Computed values

We ran DFT (r2SCAN) on orthorhombic WAlSi [Fdd2, #43] and found that its W 5d orbital occupancy per atom is 5.4, its centre of gravity of the occupied W 5d states with respect to the Fermi energy is -2.84 eV, its Al 3p orbital occupancy per atom is 2.1, its centre of gravity of the occupied Al 3p states with respect to the Fermi energy is -4.76 eV, its Si 3p orbital occupancy per atom is 2.8 and its centre of gravity of the occupied Si 3p states with respect to the Fermi energy is -4.43 eV.
When monoclinic Mg3Zn4Al2 [C2/m, #12] is calculated with DFT (r2SCAN), the dNN(Zn–Zn) is 2.53 Å, the Zn–Al nearest-neighbor distance is 2.55 Å and the Mg–Zn nearest-neighbor distance is 2.81 Å.
We ran r2SCAN+rVV10 shifted to the HSE06 gap on monoclinic K2CeSc2Se6 [C2/m, #12] and found that its refractive index at 589 nm normal to the ab plane is 2.35, its b-axis refractive index at 589 nm is 2.90 and its index of refraction for a-polarized light (589 nm) is 2.92.
We ran DFT (r2SCAN) on rhombohedral Cu3Pd3Se8 [R-3m, #166] and found that its average interband ε₂ between 800 and 2500 nm is 26.
When Li2BaP4 [Fddd] is calculated with DFT (r2SCAN), the bulk modulus is 45 GPa.
When orthorhombic Na2GeOS2 [Cmc21, #36] is calculated with hybrid DFT (HSE06), the theoretical lowest direct bandgap is 4.09 eV and the theoretical band gap with SOC is 3.68 eV.
We ran r2SCAN+SOC on Sr3AsP2 [P-62m] and found that its valence-band spin splitting Δv is 0.00 meV and its CB spin splitting is 0.00 meV.
When hexagonal La10Bi3Te3 [P-62m, #189] is calculated with r2SCAN+rVV10, the Bader partial charge averaged over La sites is 0.96 e, the Bader partial charge averaged over Bi sites is -1.68 e and the Bader partial charge averaged over Te sites is -1.51 e.
We ran DFT (r2SCAN) on tetragonal LaCu2SiP [I4mm, #107] and found that its bulk modulus is 109 GPa.
When tetragonal Mn2Pd9Zn [P4/mmm, #123] is calculated with DFT (r2SCAN), the dNN(Pd–Pd) is 2.74 Å, the Pd–Zn nearest-neighbor distance is 2.74 Å and the Mn–Pd nearest-neighbor distance is 2.75 Å.
We ran DFT (r2SCAN) on La3Ag2In2 [C2/m] (remark: metallic, and in good metals electrons carry most of the heat) and found that its K/μ is 2.49, its compressional wave velocity is 3.39 km s⁻¹, its transverse speed of sound is 1.73 km s⁻¹, its mean acoustic wave velocity is 1.94 km s⁻¹, its θD is 187 K and its κL,min is 0.40 W/(m·K).
We ran DFT (r2SCAN) on TaMo [Pm-3m] and found that its reflection dip wavelength λ_dip is 480 nm and its R at the reflectance dip is 48 %.